Calculated properties

compound	space group	method	calculated band gap [eV]
tetragonal Co₂PtNi	P4/mmm	PBEsol	0.00